Calculated properties

AgAl3 (space group I4/mmm, #139) | DFT-PBEsol | density of states N(E) averaged over approximately EF ± 0.2 eV 0.329 states/eV per atom | Fermi velocity averaged over the Fermi surface 13.33 10⁵ m/s | direction-averaged ωp 10.14 eV | in-plane Drude plasma frequency 10.28 eV | bare c-axis plasma frequency ωp,c 9.857 eV | product of resistivity and electron mean free path, averaged over directions 6.740 10⁻¹⁶ Ω m²
TlCuSnN2 (space group P-4m2, #115) | BLYP | density of states N(E) averaged over approximately EF ± 0.2 eV 0.493 states/eV per atom
L21 LaAg2In, +0.75% biaxial strain in the (110) plane | LAK | density of states N(E) averaged over approximately EF ± 0.2 eV 0.338 states/eV per atom | Fermi velocity averaged over the Fermi surface 6.678 10⁵ m/s
Cu7In3 (space group C2, #5), +2% uniaxial strain along [010], other dimensions held | DFT-PBEsol | density of states N(E) averaged over approximately EF ± 0.2 eV 0.264 states/eV per atom